DFT results

DFT-HSE06 run on W5As4 (I4/m) (remark: doubtful: it includes the strain energy of another functional's geometry) finished: heat of formation = -0.08 eV per atom
DFT-HSE06 run on LaTiSb2 (lanthanum titanium antimonide) (P4/nmm, tetragonal), neutral Ti-on-La antisite defect (TiLa), 32-atom cell, from the pure elements (remark: doubtful: it includes the strain energy of another functional's geometry) finished: E_f = 3.73 eV